Within DFT (PBE), NaCu₃F₇ (C2/c, #15) (-3% (010) biaxial strain) (remark: doubtful) is found to have a highest spin magnetic moment among all atomic sites of 0.667 μB, a strain energy per atom of 10.36 meV/atom and a mean in-plane normal stress in the tension-positive convention of -4.130 GPa. CsKCrO₃ (Cmce, #64) was studied in PBE+U, where its highest spin magnetic moment among all atomic sites equals 1.910 μB.